- Tutton's salt (NH4)2Mg(SO4)2·6H2O: r²SCAN+rVV10 conduction-band density-of-states effective mass 0.53 m₀, conduction band effective density of states Nc at 300 K 9.8e+18 cm⁻³, energy offset of the second conduction band from the first 0.77 eV, DOS effective mass m*_DOS (holes) 34 m₀, valence band effective density of states Nv at 300 K 5e+21 cm⁻³, energy separation between the two highest valence bands 0.00 eV
- trigonal Cs2Pu(PO4)2 [P-3m1]: r²SCAN conduction-band density-of-states effective mass 16 m₀, conduction band effective density of states Nc at 300 K 1.6e+21 cm⁻³, E(next same-spin CB) − E(lowest CB) 0.00 eV, hole mass 2.5 m₀, DOS effective mass m*_DOS (holes) 6.6 m₀, valence band effective density of states Nv at 300 K 4.2e+20 cm⁻³
- cubic Cs2AgBiF6 [Fm-3m]: r²SCAN conduction-band density-of-states effective mass 2.1 m₀, conduction band effective density of states Nc at 300 K 7.7e+19 cm⁻³, energy offset of the second conduction band from the first 1.22 eV, hole mass 0.94 m₀, DOS effective mass m*_DOS (holes) 2.3 m₀, valence band effective density of states Nv at 300 K 8.6e+19 cm⁻³
- triclinic NbAsO4 [P-1]: r²SCAN conduction-band density-of-states effective mass 2.8 m₀, conduction band effective density of states Nc at 300 K 1.2e+20 cm⁻³, energy offset of the second conduction band from the first 0.03 eV, hole mass 2.4 m₀, DOS effective mass m*_DOS (holes) 2.7 m₀, valence band effective density of states Nv at 300 K 1.1e+20 cm⁻³
- KAg3ZrS4 [P-43m]: r²SCAN+rVV10 conduction-band density-of-states effective mass 0.35 m₀, conduction band effective density of states Nc at 300 K 5.1e+18 cm⁻³, energy offset of the second conduction band from the first 1.17 eV, hole mass 0.91 m₀, DOS effective mass m*_DOS (holes) 2.2 m₀, valence band effective density of states Nv at 300 K 8.2e+19 cm⁻³
- ZnHfO3 [R-3c]: r²SCAN conduction-band density-of-states effective mass 0.41 m₀, conduction band effective density of states Nc at 300 K 6.7e+18 cm⁻³, energy offset of the second conduction band from the first 1.35 eV, hole mass 1.4 m₀, DOS effective mass m*_DOS (holes) 4.1 m₀, valence band effective density of states Nv at 300 K 2e+20 cm⁻³
- orthorhombic CsMnZr6I14 [Cmce]: r²SCAN+rVV10 conduction-band density-of-states effective mass 3.0 m₀, conduction band effective density of states Nc at 300 K 1.3e+20 cm⁻³, energy offset of the second conduction band from the first 0.00 eV, hole mass 15 m₀, DOS effective mass m*_DOS (holes) 6.7 m₀, valence band effective density of states Nv at 300 K 4.3e+20 cm⁻³
- rhombohedral NaNdTe2 [R-3m]: r²SCAN+rVV10 conduction-band density-of-states effective mass 1.2 m₀, conduction band effective density of states Nc at 300 K 3.1e+19 cm⁻³, energy offset of the second conduction band from the first 2.12 eV, hole mass 0.66 m₀, DOS effective mass m*_DOS (holes) 1.3 m₀, valence band effective density of states Nv at 300 K 3.6e+19 cm⁻³
- cubic Li2BaSrH6 [Fm-3m]: r²SCAN conduction-band density-of-states effective mass 0.87 m₀, conduction band effective density of states Nc at 300 K 2e+19 cm⁻³, energy offset of the second conduction band from the first 0.58 eV, hole mass 0.41 m₀, DOS effective mass m*_DOS (holes) 0.86 m₀, valence band effective density of states Nv at 300 K 2e+19 cm⁻³
- monoclinic MgMoF5 [C2/c]: r²SCAN+U conduction-band density-of-states effective mass 7.2 m₀, conduction band effective density of states Nc at 300 K 4.8e+20 cm⁻³, E(next same-spin CB) − E(lowest CB) 0.25 eV, hole mass 22 m₀, DOS effective mass m*_DOS (holes) 17 m₀, valence band effective density of states Nv at 300 K 1.7e+21 cm⁻³
- monoclinic C14H8Cu2N6O [C2/c]: r²SCAN+rVV10 conduction-band density-of-states effective mass 2.9 m₀, conduction band effective density of states Nc at 300 K 1.3e+20 cm⁻³, energy offset of the second conduction band from the first 0.28 eV, hole mass 4.0 m₀, DOS effective mass m*_DOS (holes) 8.8 m₀, valence band effective density of states Nv at 300 K 6.5e+20 cm⁻³
- monoclinic Eu2Fe(BO3)2 [C2/m]: r²SCAN+U conduction-band density-of-states effective mass 0.78 m₀, conduction band effective density of states Nc at 300 K 1.7e+19 cm⁻³, E(next same-spin CB) − E(lowest CB) 0.67 eV, spin splitting between the conduction band edges 0.95 eV, hole mass 11 m₀, DOS effective mass m*_DOS (holes) 10 m₀
- orthorhombic Sr4SbNTe [Cmcm]: r²SCAN+rVV10 conduction-band density-of-states effective mass 0.37 m₀, conduction band effective density of states Nc at 300 K 5.6e+18 cm⁻³, energy offset of the second conduction band from the first 0.63 eV, hole mass 0.57 m₀, DOS effective mass m*_DOS (holes) 0.89 m₀, valence band effective density of states Nv at 300 K 2.1e+19 cm⁻³
- triclinic C18H5F5 [P-1]: r²SCAN+rVV10 conduction-band density-of-states effective mass 11 m₀, conduction band effective density of states Nc at 300 K 8.7e+20 cm⁻³, energy offset of the second conduction band from the first 0.03 eV, hole mass 25 m₀, DOS effective mass m*_DOS (holes) 13 m₀, valence band effective density of states Nv at 300 K 1.2e+21 cm⁻³
- tetragonal NaAgPdCl6 [P42nm]: r²SCAN conduction-band density-of-states effective mass 1.5 m₀, conduction band effective density of states Nc at 300 K 4.6e+19 cm⁻³, energy offset of the second conduction band from the first 0.00 eV, hole mass 4.4 m₀, DOS effective mass m*_DOS (holes) 12 m₀, valence band effective density of states Nv at 300 K 1.1e+21 cm⁻³
- cubic Ra2CdNpO6 [Fm-3m]: r²SCAN conduction-band density-of-states effective mass 18 m₀, conduction band effective density of states Nc at 300 K 2e+21 cm⁻³, E(next same-spin CB) − E(lowest CB) 0.00 eV, DOS effective mass m*_DOS (holes) 31 m₀, valence band effective density of states Nv at 300 K 4.3e+21 cm⁻³, spacing between the uppermost valence band and the next one of like spin 0.26 eV